Relaxed structures from a DFT study of SiFI adsorbed on Co/Si-terminated CoSi2(110)

They can include metastable forms and reference structures, such as a clean host or a free molecule. Learned potentials proposed many of the starting structures, and made any amorphous part.

A slab (Co30FISi61), relaxed in rev-vdW-DF2 with the first 54 atoms held:
93
Lattice="11.3475 0 0 -3.7825 10.6985 0 0 0 25" pbc="T T F"
Co 0 0 6
Si 6.935 0.446 6
Si 9.456 1.337 6
Co 5.043 1.783 6
Si 0.63 2.229 6
Si 3.152 3.12 6
Co -1.261 3.566 6
Si 5.674 4.012 6
Si 8.195 4.904 6
Co 3.783 5.349 6
Si -0.63 5.795 6
Si 1.891 6.687 6
Co -2.522 7.132 6
Si 4.413 7.578 6
Si 6.935 8.47 6
Co 2.522 8.915 6
Si -1.891 9.361 6
Si 0.63 10.253 6
Si 1.261 0.446 7.891
Co 8.195 0.892 7.891
Si 3.783 1.337 7.891
Si 6.304 2.229 7.891
Co 1.891 2.675 7.891
Si 8.826 3.12 7.891
Si 0 4.012 7.891
Co 6.935 4.458 7.891
Si 2.522 4.904 7.891
Si 5.043 5.795 7.891
Co 0.63 6.241 7.891
Si 7.565 6.687 7.891
Si -1.261 7.578 7.891
Co 5.674 8.024 7.891
Si 1.261 8.47 7.891
Si 3.782 9.361 7.891
Co -0.63 9.807 7.891
Si 6.304 10.253 7.891
Co 0 0 9.783
Si 6.935 0.446 9.783
Si 9.456 1.337 9.783
Co 5.043 1.783 9.783
Si 0.63 2.229 9.783
Si 3.152 3.12 9.783
Co -1.261 3.566 9.783
Si 5.674 4.012 9.783
Si 8.195 4.904 9.783
Co 3.783 5.349 9.783
Si -0.63 5.795 9.783
Si 1.891 6.687 9.783
Co -2.522 7.132 9.783
Si 4.413 7.578 9.783
Si 6.935 8.47 9.783
Co 2.522 8.915 9.783
Si -1.891 9.361 9.783
Si 0.63 10.253 9.783
Co 1.898 2.665 11.622
Co 0.635 6.24 11.615
Co -0.628 9.809 11.611
Si 1.257 0.435 11.701
Co 8.195 0.892 11.694
Si 3.802 1.334 11.717
Si 6.298 2.215 11.676
Si 8.847 3.127 11.696
Si 0.005 4.014 11.687
Co 6.934 4.459 11.685
Si 2.542 4.929 11.712
Si 5.014 5.797 11.714
Si 7.581 6.696 11.7
Si -1.259 7.58 11.7
Co 5.673 8.017 11.653
Si 1.267 8.468 11.684
Si 3.774 9.346 11.683
Si 6.321 10.246 11.698
Si 6.871 0.413 13.509
Si 9.529 1.353 13.503
Si 2.993 3.132 13.52
Si 5.636 3.955 13.45
Si 8.274 4.931 13.504
Si 4.394 7.586 13.532
Si 6.945 8.468 13.532
Co 2.512 8.9 13.549
Si 0.661 2.231 13.561
Co -1.23 3.577 13.564
Si -0.559 5.832 13.575
Si 1.832 6.674 13.563
Co -2.505 7.152 13.572
Si -1.805 9.391 13.573
Si 0.583 10.205 13.57
Co -3.757 10.686 13.576
Co 5.046 1.759 13.654
Co 3.798 5.329 13.662
Si 4.084 2.336 15.523
I 3.95 4.858 16.295
F 3.437 1.553 16.77

A slab (Co30FISi61), relaxed in rev-vdW-DF2 with the first 54 atoms held:
93
Lattice="11.3475 0 0 -3.7825 10.6985 0 0 0 25" pbc="T T F"
Co 0 0 6
Si 6.935 0.446 6
Si 9.456 1.337 6
Co 5.043 1.783 6
Si 0.63 2.229 6
Si 3.152 3.12 6
Co -1.261 3.566 6
Si 5.674 4.012 6
Si 8.195 4.904 6
Co 3.783 5.349 6
Si -0.63 5.795 6
Si 1.891 6.687 6
Co -2.522 7.132 6
Si 4.413 7.578 6
Si 6.935 8.47 6
Co 2.522 8.915 6
Si -1.891 9.361 6
Si 0.63 10.253 6
Si 1.261 0.446 7.891
Co 8.195 0.892 7.891
Si 3.783 1.337 7.891
Si 6.304 2.229 7.891
Co 1.891 2.675 7.891
Si 8.826 3.12 7.891
Si 0 4.012 7.891
Co 6.935 4.458 7.891
Si 2.522 4.904 7.891
Si 5.043 5.795 7.891
Co 0.63 6.241 7.891
Si 7.565 6.687 7.891
Si -1.261 7.578 7.891
Co 5.674 8.024 7.891
Si 1.261 8.47 7.891
Si 3.782 9.361 7.891
Co -0.63 9.807 7.891
Si 6.304 10.253 7.891
Co 0 0 9.783
Si 6.935 0.446 9.783
Si 9.456 1.337 9.783
Co 5.043 1.783 9.783
Si 0.63 2.229 9.783
Si 3.152 3.12 9.783
Co -1.261 3.566 9.783
Si 5.674 4.012 9.783
Si 8.195 4.904 9.783
Co 3.783 5.349 9.783
Si -0.63 5.795 9.783
Si 1.891 6.687 9.783
Co -2.522 7.132 9.783
Si 4.413 7.578 9.783
Si 6.935 8.47 9.783
Co 2.522 8.915 9.783
Si -1.891 9.361 9.783
Si 0.63 10.253 9.783
Co 1.901 2.676 11.639
Co 0.622 6.242 11.645
Co -0.632 9.804 11.648
Si 1.255 0.457 11.669
Co 8.179 0.871 11.653
Si 3.798 1.355 11.673
Si 6.308 2.234 11.686
Si 8.842 3.107 11.69
Si 0.002 4 11.667
Co 6.958 4.469 11.671
Si 2.54 4.898 11.672
Si 5.042 5.798 11.684
Si 7.565 6.7 11.671
Si -1.243 7.588 11.663
Co 5.664 8.035 11.685
Si 1.281 8.473 11.724
Si 6.32 10.264 11.696
Si 3.738 9.347 11.752
Si 9.49 1.346 13.512
Si 0.655 2.242 13.542
Si 3.158 3.118 13.511
Co -1.231 3.567 13.546
Si 5.663 4.018 13.51
Si 8.29 4.966 13.503
Si 1.899 6.606 13.479
Co -2.455 7.171 13.528
Si 4.409 7.581 13.548
Si 7.026 8.486 13.516
Si 0.595 10.325 13.477
Co 0.032 0.022 13.554
Si 6.95 0.447 13.56
Co 5.064 1.793 13.562
Co 3.795 5.353 13.562
Si -0.497 5.753 13.682
Co 2.471 8.893 13.691
Si -1.806 9.49 13.69
Si -0.966 7.677 15.182
I 1.426 8.535 16.096
F -1.575 7.455 16.662

A slab (Co30FISi61), relaxed in rev-vdW-DF2 with the first 54 atoms held:
93
Lattice="11.3475 0 0 -3.7825 10.6985 0 0 0 25" pbc="T T F"
Co 0 0 6
Si 6.935 0.446 6
Si 9.456 1.337 6
Co 5.043 1.783 6
Si 0.63 2.229 6
Si 3.152 3.12 6
Co -1.261 3.566 6
Si 5.674 4.012 6
Si 8.195 4.904 6
Co 3.783 5.349 6
Si -0.63 5.795 6
Si 1.891 6.687 6
Co -2.522 7.132 6
Si 4.413 7.578 6
Si 6.935 8.47 6
Co 2.522 8.915 6
Si -1.891 9.361 6
Si 0.63 10.253 6
Si 1.261 0.446 7.891
Co 8.195 0.892 7.891
Si 3.783 1.337 7.891
Si 6.304 2.229 7.891
Co 1.891 2.675 7.891
Si 8.826 3.12 7.891
Si 0 4.012 7.891
Co 6.935 4.458 7.891
Si 2.522 4.904 7.891
Si 5.043 5.795 7.891
Co 0.63 6.241 7.891
Si 7.565 6.687 7.891
Si -1.261 7.578 7.891
Co 5.674 8.024 7.891
Si 1.261 8.47 7.891
Si 3.782 9.361 7.891
Co -0.63 9.807 7.891
Si 6.304 10.253 7.891
Co 0 0 9.783
Si 6.935 0.446 9.783
Si 9.456 1.337 9.783
Co 5.043 1.783 9.783
Si 0.63 2.229 9.783
Si 3.152 3.12 9.783
Co -1.261 3.566 9.783
Si 5.674 4.012 9.783
Si 8.195 4.904 9.783
Co 3.783 5.349 9.783
Si -0.63 5.795 9.783
Si 1.891 6.687 9.783
Co -2.522 7.132 9.783
Si 4.413 7.578 9.783
Si 6.935 8.47 9.783
Co 2.522 8.915 9.783
Si -1.891 9.361 9.783
Si 0.63 10.253 9.783
Co 1.903 2.681 11.615
Co 0.633 6.247 11.61
Co -0.637 9.798 11.649
Si 1.255 0.465 11.668
Co 8.181 0.89 11.653
Si 3.791 1.335 11.691
Si 6.287 2.224 11.697
Si 8.838 3.116 11.685
Si 0.002 4.005 11.68
Co 6.93 4.457 11.678
Si 2.526 4.909 11.704
Si 5.027 5.788 11.699
Si 7.585 6.678 11.688
Si -1.267 7.579 11.708
Co 5.69 8.019 11.703
Si 1.269 8.467 11.705
Si 3.774 9.355 11.695
Si 6.307 10.261 11.681
Co 0.003 0.014 13.534
Si 6.916 0.435 13.527
Si 9.48 1.34 13.51
Si 5.627 4.001 13.515
Si 8.243 4.902 13.514
Si -0.547 5.769 13.549
Si 4.351 7.549 13.499
Si 7.059 8.473 13.494
Si 0.61 10.247 13.542
Co 5.033 1.777 13.573
Si 0.68 2.246 13.553
Si 3.094 3.087 13.558
Co -1.24 3.557 13.551
Co 3.763 5.339 13.578
Si 1.828 6.655 13.572
Co -2.459 7.068 13.628
Co 2.514 8.907 13.575
Si -1.815 9.498 13.602
Si -1.814 8.005 15.506
F -0.465 7.719 16.343
I 8.043 9.051 17.195

A slab (Co30FISi61), relaxed in rev-vdW-DF2 with the first 54 atoms held:
93
Lattice="11.3475 0 0 -3.7825 10.6985 0 0 0 25" pbc="T T F"
Co 0 0 6
Si 6.935 0.446 6
Si 9.456 1.337 6
Co 5.043 1.783 6
Si 0.63 2.229 6
Si 3.152 3.12 6
Co -1.261 3.566 6
Si 5.674 4.012 6
Si 8.195 4.904 6
Co 3.783 5.349 6
Si -0.63 5.795 6
Si 1.891 6.687 6
Co -2.522 7.132 6
Si 4.413 7.578 6
Si 6.935 8.47 6
Co 2.522 8.915 6
Si -1.891 9.361 6
Si 0.63 10.253 6
Si 1.261 0.446 7.891
Co 8.195 0.892 7.891
Si 3.783 1.337 7.891
Si 6.304 2.229 7.891
Co 1.891 2.675 7.891
Si 8.826 3.12 7.891
Si 0 4.012 7.891
Co 6.935 4.458 7.891
Si 2.522 4.904 7.891
Si 5.043 5.795 7.891
Co 0.63 6.241 7.891
Si 7.565 6.687 7.891
Si -1.261 7.578 7.891
Co 5.674 8.024 7.891
Si 1.261 8.47 7.891
Si 3.782 9.361 7.891
Co -0.63 9.807 7.891
Si 6.304 10.253 7.891
Co 0 0 9.783
Si 6.935 0.446 9.783
Si 9.456 1.337 9.783
Co 5.043 1.783 9.783
Si 0.63 2.229 9.783
Si 3.152 3.12 9.783
Co -1.261 3.566 9.783
Si 5.674 4.012 9.783
Si 8.195 4.904 9.783
Co 3.783 5.349 9.783
Si -0.63 5.795 9.783
Si 1.891 6.687 9.783
Co -2.522 7.132 9.783
Si 4.413 7.578 9.783
Si 6.935 8.47 9.783
Co 2.522 8.915 9.783
Si -1.891 9.361 9.783
Si 0.63 10.253 9.783
Co 1.876 2.679 11.617
Co 0.624 6.243 11.612
Co -0.616 9.803 11.645
Si 1.261 0.443 11.688
Co 8.188 0.878 11.701
Si 3.774 1.355 11.667
Si 6.297 2.234 11.68
Si 8.838 3.117 11.694
Si -0.014 4.014 11.705
Co 6.946 4.461 11.655
Si 2.525 4.899 11.681
Si 5.036 5.783 11.687
Si 7.584 6.69 11.7
Si -1.266 7.572 11.705
Co 5.679 8.025 11.676
Si 1.268 8.47 11.711
Si 3.773 9.345 11.688
Si 6.324 10.254 11.697
Si 6.841 0.372 13.497
Si 9.523 1.357 13.502
Co 5.033 1.788 13.531
Si 3.11 3.1 13.547
Si 5.645 4.001 13.511
Si 8.224 4.905 13.518
Si 4.378 7.553 13.513
Si 6.979 8.476 13.518
Si -1.862 9.366 13.549
Co 0.023 0.001 13.569
Si 0.689 2.248 13.556
Co -1.252 3.573 13.576
Co 3.77 5.333 13.554
Si -0.562 5.813 13.57
Si 1.841 6.611 13.552
Co -2.505 7.127 13.581
Co 2.515 8.826 13.63
Si 0.489 10.305 13.6
Si 1.427 9.151 15.508
F 0.56 8.081 16.349
I 5.701 0.211 17.191
